Computed values

Within optB88-vdW//rev-vdW-DF2, the H-transfer step from adsorbed CH3CH2CHCH2 to the Rh(100) surface, CH3CH2CHCH2* → CH3CHCHCH2* + H* (remark: the same calculation in rev-vdW-DF2 missed its lab check) is found to have an activation energy from the adsorbed reactant of 0.24 eV and a transition-state energy relative to the gas-phase reactant of -1.28 eV.

Within PBEsol on r²SCAN geometries, Fe on Ti's site in TiC in Fm-3m (rich limits set by the pure elements or spontaneous vacancies, ignoring other compounds) (remark: not checked against measurements) is found to have a solution energy of Fe under Ti-rich conditions, relative to bulk Fe of 2.32 eV and a solution energy of Fe under C-rich conditions, relative to bulk Fe of 1.65 eV.

Within r²SCAN, the 11 O atoms (those within 4 Å of the defect) at an O vacancy (charge +2; the missing O was bonded to 2 Ga and 1 Zn; nearest metals Ga at 1.9 Å, Zn at 2.0 Å, Ga at 2.7 Å, Ga at 3.3 Å and Zn at 3.4 Å) in amorphous gallium zinc oxide with an atomic Ga:Zn ratio of 1:1 (remark: not checked against measurements; a learned potential made the glass; without the cell's charged background, about 0.2 eV higher per unit of positive charge) is found to have an average O 1s XPS binding-energy shift (initial-state approximation, referenced to the same atoms without the defect) of 0.11 eV.

A Ga atom (in Cl5Ga2; bonded to 3 Cl, and to 3 O of the surface) of the adsorbed product of the step O-H* + Ga2Cl6 → O-Ga2Cl5* + HCl on hydroxyl-terminated α-Al2O3(0001) at a bridging OH coverage of 15.3 nm⁻² (coverage 0.73 per nm²) was studied in PBEsol ΔSCF on r²SCAN+rVV10 geometries (remark: its lab check passed, but had no case like this; its calibration, in a metal, may not carry over; the product may have lower forms), where its binding energy Eb of the gallium 2p3/2 level with respect to the vacuum level of the surface without adsorbates (calibrated to one measured line) equals 1122.06 eV.

Within TASK, O interstitial near the amorphous HfO2/amorphous InGaZnO4 interface (0.8 Å into the amorphous InGaZnO4 from interface 2, bonded to 1 Hf + 1 In + 1 O at charge +1, bonded to 1 Ga + 2 Hf at charge -2) (remark: one site in one model; includes a wider rearrangement of the stack; the defect moves or rebonds away from this site; its depth differs with its charge; the same calculation in HSE06 missed its lab check) is found to have a defect effective U parameter centered on charge state 0 of 1.79 eV.

Within r²SCAN, an In atom (bonded to 5 O at 2.11 to 2.22 Å) in amorphous InGaZnO_x (In/Ga/Zn molar ratio 1/4/1) (defect-free, quenched sample 7) (remark: such values missed their lab check, which had only other elements; a learned potential made the glass) is found to have a C_Q(¹¹⁵In) of 265 MHz and an EFG asymmetry parameter η of 0.40.

Indium-site lanthanum (La_{In}) in zinc-blende InAs in F-43m (neutral, 1e20 defects/cm³) was studied in PBEsol (partly with r²SCAN force constants) + T-matrix and Boltzmann transport (remark: the same calculation in r2SCAN missed its lab check; from a small supercell, whose images affect the defect strongly; the host's gap nearly or wholly closes in this functional), where its kL (T = 300 K, boundary scattering length 20 nm) equals 2.42 W m⁻¹ K⁻¹, its kL (T = 300 K, boundary scattering length 100 nm) equals 4.09 W m⁻¹ K⁻¹ and its kL (T = 300 K, boundary scattering length 1000 nm) equals 5.98 W m⁻¹ K⁻¹.

Within r²SCAN+rVV10, a gain peak (mostly the O-H stretch of weakly hydrogen-bonded OH bonded to Si; the higher in wavenumber of 2 such) in the infrared difference spectrum (after less before, reacting groups only, field normal to the surface, 20 cm-1 line width) of the step O-SiMe3* + BCl3 → O-BCl2* + SiMe3Cl (earlier: SiMe3(NMe2) binds at O-H and loses NMe2 as HNMe2) on α-cristobalite SiO2(101) surface with 4.9 single silanol groups per nm² (1.6 nm² cell) (remark: not checked against measurements; the product may have lower forms) is found to have an infrared intensity per cell of a single line as high as the gain peak of 50 km/mol.

Within ωB97X-D3(BJ), the prereaction complex for the ligand exchange MoBr4(g) + SiCl4(g) → MoBr3Cl(g) + SiBrCl3(g) (triplet) is found to have a silicon–bromine distance for the bond that the reaction forms of 3.99 Å and a Si-Br Mayer bond order (bond formed by the reaction) of 0.00.

Within r²SCAN+rVV10, a slab model of the orthorhombic Pca21 ZrO2 (010) surface (free-standing, 5 cation layers) (polar axis c, bare) (remark: not checked against measurements; it may have no barrier to the lower form; only metastable) is found to have an effective coordination number in cation layer 5, counted from the surface with the higher vacuum level of 5.4.

An O atom (bonded to 1 In and 2 Ga at 1.82 to 2.11 Å) (the lower in coupling of 2 such) in amorphous indium gallium oxide with an atomic In:Ga ratio of 1:5 (defect-free, quenched sample 6) was studied in r²SCAN (remark: such values missed their lab check; a learned potential made the glass), where its ¹⁷O quadrupolar coupling constant C_Q equals 4.64 MHz and its EFG asymmetry parameter η equals 0.22.

2H-WSe2:Zr (P63/mmc, [Zr] = 6.7×10²⁰ cm⁻³, 4.17% of W sites) (bulk layered crystal, periodic array of neutral dopants, at the undoped r2SCAN+rVV10 lattice, no spin-orbit coupling) was studied in LAK on r²SCAN+rVV10 geometries (remark: not checked against measurements), where its Fermi level penetration into the valence band (rigid bands of the pure host, same hole density) equals 0.399 eV and its rigid-band DOS at EF of the host at the same p-type carrier concentration equals 8.6e+21 per eV per cm³.

Within HSE, an Al atom (bonded to 4 N at 1.80 to 1.91 Å; 1.8 Å from the defect's centre; 1.4 Å into the Al0.25Ga0.75N from the interface at the N face (000-1) of Al0.25Ga0.75N) at an N dangling bond (backed by two Al and one Ga) (charge -1; 1.1 Å into the Al0.25Ga0.75N from the interface at the N face (000-1) of Al0.25Ga0.75N) in a stack of SiO2 on the polar faces of Al0.25Ga0.75N (remark: one small model of the interface) is found to have a ground-state intrinsic atomic orbital charge q_IAO of Al of 1.08 e.

Cd adatom on free-standing 1L 1H-MoSe2 with a V_Mo + 3V_Se defect complex of adjacent sites, cut from the upper face (at the transition state for passing through) was studied in r²SCAN+rVV10, where its out-of-plane position relative to the sheet center plane equals -0.46 Å, its Bader charge on the Cd atom equals 0.49 e, its m_Hirshfeld(Cd) equals 0.00 μB, its net spin moment equals 0.0 μB, its d_min(Cd–Se) equals 2.53 Å and its d_min(Cd–Mo) equals 3.04 Å.

A pair made of hafnium-site tungsten and zirconium-site lanthanum (W_{Hf}–La_{Zr}) in ordered Hf0.5Zr0.5O2 in Pc (polar orthorhombic phase, Hf and Zr in alternate (001) planes, charge +1, atom: O with 1 W at 1.84 Å, 1 Hf at 2.36 Å and 1 Zr at 2.39 Å, 1.8 Å from the defect) was studied in PBEsol ΔSCF on r²SCAN geometries (remark: such values missed their lab check), where its O 1s core-level shift relative to the same site in the perfect crystal equals 1.04 eV and its O 1s core-level shift with respect to the site-averaged pristine bulk value equals 0.81 eV.

a free-standing (01-11) film of 6 cation layers cut from hexagonal (P-3m1) La2O3 (indexed on a 3.9 × 3.9 × 6.1 Å cell, 2×1 cell, with 8 H2O taken up on each face per 55 Å² cell) was studied in r²SCAN+rVV10 (remark: not checked against measurements; some molecules are loosely bound and turn easily; sensitive to the arrangement of H), where its abs. face-to-face vacuum-level offset equals 0.00 eV and its ionisation potential shift relative to the clean slab (measured from the bulk valence band maximum, averaged over the two faces) equals -0.09 eV.

Within HSE06 (relaxed in HSE06), F on O's site in amorphous Ga2O3 (at an O site originally bonded to Ga at 1.86 Å, Ga at 1.89 Å, Ga at 1.96 Å) (remark: a learned potential made the glass; not checked against measurements; one site in one model) is found to have a Fermi level, counted upwards from the conduction band minimum, at which the ion takes two electrons and parts into a neutral O vacancy and a distant ion (charge +1) of 0.04 eV.

An O atom (bonded to 1 In and 2 Ga; 2.64 Å from the defect) at an O vacancy with one H 3.7 Å away (charge +1; as H on metal; the missing O was bonded to 3 In and 2 Zn; the metals nearest to the vacant site are Zn at 2.2 Å, In at 2.2 Å, In at 2.3 Å, In at 2.5 Å and Zn at 2.5 Å) in amorphous InGaZnO_x (In/Ga/Zn molar ratio 2/1/3) was studied in HSE06 on r²SCAN geometries (remark: such values missed their lab check; a learned potential made the glass), where its ¹⁷O quadrupolar coupling constant C_Q equals 5.22 MHz.

Bismuth-site barium (Ba_{Bi}) in paraguanajuatite (Bi2Se3) was studied in r²SCAN+rVV10, where its net atomic charge of Ba from Bader analysis, defect charge state -1 equals 1.40 e.

Within r²SCAN+rVV10, a loss peak (mostly the O-H stretch of weakly hydrogen-bonded OH bonded to Ga) in the infrared difference spectrum (after less before, reacting groups only, field normal to the surface, 20 cm-1 line width) of the step O-H* + O-AlMe2* → (O)2AlMe* + CH4 (earlier: AlMe3 monomer binds at O-H and loses Me as CH4) on amorphous InGaZnO4 with a surface OH density of 6.9 nm⁻² (1.2 nm² cell) (remark: not checked against measurements; one small patch, and a learned potential made the glass; noisy force constants; the product may have lower forms) is found to have a per-cell reduction in infrared intensity IIR, from peak height as a single-line equivalent of 17 km/mol.

The band of the symmetric Si-Cl stretch of Cl bonded to Si (mixed with the Si-Cl stretch of Cl bonded to Hf and Si; one mode per cell) at the reacting site after the step SiCl4 → SiCl3* + Cl* on clean monoclinic HfO2(-111) surface (1.3 nm² cell) was studied in GGA-PBEsol (remark: not checked against measurements; the product may have lower forms), where its infrared intensity I⊥ (per cell, field perpendicular to the surface plane) equals 21 km/mol.

Within r²SCAN on HSE06 geometries, Al on Si's site next to P on Si's site in HfSiO4 in I41/amd (charge -1, spin 1/2, about C1 symmetry, nucleus: Hf with 8 O at 2.10 to 2.27 Å, 3.49 Å from the atom with the most spin) (remark: this charge is never the stable one) is found to have a Voronoi spin population of the atom of 0.010 electrons.

Within BEEF-vdW on rev-vdW-DF2 geometries, an ordered monolayer of the carboxylic acid C19H38O2 (R-COOH → RCOO* + ½ H2, R = octadecyl) on bare (110)-oriented NiAl surface (remark: this kind of calculation missed its lab check) is found to have an optimal packing density in terms of energy per molecule, comparing 3.46 and 4.33 of 3.46 molecules/nm².

Within RPBE//rev-vdW-DF2, the reaction Ir(CH2CHCH2)3* → Ir(CH2CHCH2)2* + CH2CHCH2* on Ir(211) precovered with 5.5 H per nm² (1.82 nm² cell) (remark: any barrier to entering the layer is left out) is found to have a transition-state energy relative to the gas-phase reactant of -0.50 eV.

Within LDA, monoclinic (P21/c) Hf0.25Zr0.75O2 with La on 6.25% of the cation sites and compensating vacancies on 1.56% of the O sites (stress-free, one quasi-random Zr23Hf7La2O63 cell) (remark: not checked against measurements) is found to have an energy above the polar orthorhombic phase (Pca2_1) of -16.3 meV per formula unit.

a Hf adatom on Ta(100) was studied in GGA-PBEsol (remark: the same calculation in r2SCAN+rVV10 missed its lab check on metal adatoms), where its adatom adsorption energy E_ads (gas-phase atom as zero, negative if bound) equals -6.346 eV.

A pair made of a sulfur substitutional and a platinum substitutional (S_{Si}–Pt_{Si}) in Si-I (in its lowest form at each charge) was studied in r²SCAN (remark: the spin is unsure), where its (+1/0) charge transition level above the VBM equals 0.49 eV, its pressure coefficient of the (+1/0) charge transition level with respect to the valence band edge equals -4 meV/GPa and its d[EC − ε(+1/0)]/dP equals -14 meV/GPa.

Ru(acac)2(CO)2* → Ru(CH3C(O)CHC(CH2)O)(acac)(CO)2* + H* on Ru(0001) with 5.0 CH3 nm⁻² preadsorbed (1.59 nm² cell, acac: acetylacetonate) was studied in rev-vdW-DF2 (remark: this method missed its lab check on clean surfaces' barriers), where its activation energy from the adsorbed reactant equals 0.18 eV and its ΔΔE_TS (covered − clean, each vs. gas phase) equals 1.48 eV.

hexagonal Be1 O1 in P63mc (wurtzite structure, in tension along [10-10], other stresses relaxed) was studied in HSE06 on r²SCAN geometries (remark: on a coarse k-mesh that may miss the band edges), where its band gap at the r2SCAN maximum stress equals 8.11 eV.

Within r²SCAN+rVV10, the ligand transfer F* + SiBr(CH3)3 → Br* + SiF(CH3)3, which hands Br to a top Li atom (originally bonded to 5 F) on (100) surface of LiF (1.18 nm² cell) is found to have a Bader atomic charge of the reacting lithium atom in the transition-state structure of 0.91 e, a Bader atomic charge of the reacting fluorine atom in the transition-state structure of -0.92 e, a Bader atomic charge of the reacting silicon atom in the transition-state structure of 2.90 e and a Bader atomic charge of the reacting bromine atom in the transition-state structure of -0.73 e.

Within rev-vdW-DF2 with spin-orbit coupling, bilayer CaCl2 of CdI2 type with parallel layers in AbC/BcA stacking (sites lettered from the bottom, anions in capitals) (remark: not checked against measurements) is found to have a valence band edge Ev relative to the upper vacuum level (at fractional position 0.19 along the line from Γ to K) of -8.160 eV, a proportion of the valence-band-edge state localised in layer 1 from the bottom of 50 %, a proportion of the valence-band-edge state localised in layer 2 from the bottom of 50 %, a CBM energy at the M point referenced to the top-surface vacuum level of -2.738 eV, a layer-resolved CBM weight (layer 1, numbered bottom to top) of 50 % and a layer-resolved CBM weight (layer 2, numbered bottom to top) of 50 %.

A Ga atom (bonded to 3 N at 1.87 to 1.89 Å; 3.2 Å from the defect's centre; 1.1 Å into the GaN from the interface at the Ga face (0001) of GaN) at an O vacancy with added H (charge +1; 0.9 Å into the amorphous SiO2 from the interface at the Ga face (0001) of GaN) in a stack of SiO2/GaN stack with interfaces on the polar GaN faces was studied in PBEsol ΔSCF on HSE06 geometries (remark: atoms' shifts narrowly missed their lab check; one small model of the interface), where its Ga 2p chemical shift relative to the same atom in the absence of the defect equals 0.68 eV, its Ga 2p ΔBE, initial-state part (with defect minus without, same atom) equals 0.85 eV and its Ga 2p chemical shift due to final-state effects, relative to the same atom in the defect-free system equals -0.17 eV.